crystal, method, total magnetic moment per atom [Bohr magnetons per atom]
4H-GaP, r2SCAN+rVV10, 0.00